Computed values

Within PBEsol, PbTe [P6₃/mmc, #194] (+2% uniaxial strain along [0001], other dimensions held) is found to have a median energy of optical excitations of 2.165 eV, a strain energy per atom of 3.053 meV per atom and a uniaxial tensile stress (negative in compression) of 1.472 GPa.